DFT results

Fe dopant on the Zn sublattice at the (21-30)-plane 180° domain wall in wurtzite ZnO, IDB* structure, kink-kink separation 2.5 cells, kink-mediated wall motion using the existing kinks, defect charge state q = +1, areal density 1/(89 Å²) on the wall
functional: r2SCAN+rVV10
remark: not checked against measurements; uncorrected for its images' field, which can attract the wall
migration barrier for the domain-wall step through the defect, easier direction: 0.488 eV
ΔE‡ of the domain-wall step through the defect, harder direction: 0.490 eV
overall energy barrier for the domain wall to pass the defect, easier direction: 0.569 eV
highest overall energy barrier for domain-wall motion past the defect in the harder direction: 0.569 eV

Si in place of Hf at the 180° domain wall on (010) in polar orthorhombic (Pca21) HfO2, with the tetragonal pattern reversed and the polar layers in register, which is locally Pbca, at -2% biaxial strain across the polar axis, charge 0, defect at (0, 0, 0) of the non-polar parent's cell, one defect per 52 Å² of wall, wall moving with oxygen crossing the cation plane
functional: r2SCAN+rVV10
remark: not checked against measurements; a lower path may be missing
migration barrier for the domain-wall step through the defect, easier direction: 0.368 eV
ΔE‡ of the domain-wall step through the defect, harder direction: 0.757 eV
overall energy barrier for the domain wall to pass the defect, easier direction: 1.086 eV
highest overall energy barrier for domain-wall motion past the defect in the harder direction: 1.101 eV

Hf dopant on the Zn sublattice at the (21-30)-plane 180° domain wall in wurtzite ZnO, IDB* structure, kink-kink separation 2.5 cells, kink-mediated wall motion using the existing kinks, defect charge state q = +2, areal density 1/(89 Å²) on the wall
functional: HSE06 on r2SCAN+rVV10 geometries
remark: not checked against measurements; uncorrected for its images' field, which can attract the wall
migration barrier for the domain-wall step through the defect, easier direction: 0.123 eV
ΔE‡ of the domain-wall step through the defect, harder direction: 0.124 eV
overall energy barrier for the domain wall to pass the defect, easier direction: 0.786 eV
highest overall energy barrier for domain-wall motion past the defect in the harder direction: 0.795 eV

polar orthorhombic Pca2₁ ZrO2 with an O vacancy at the 180° domain wall on (100), tetragonal order reversed, polar layers in registry, q = 0 e, defect site (0.25, 0.25, 0.25) referred to the non-polar parent cell, O site with CN = 4, 1 defect / 51 Å² of wall, O-through-cation-plane wall motion
functional: LDA on r2SCAN+rVV10 geometries
remark: not checked against measurements
migration barrier for the domain-wall step through the defect, easier direction: 0.074 eV
ΔE‡ of the domain-wall step through the defect, harder direction: 0.197 eV
overall energy barrier for the domain wall to pass the defect, easier direction: 0.222 eV
highest overall energy barrier for domain-wall motion past the defect in the harder direction: 0.225 eV
clean-wall barrier for an equal wall area: 0.103 eV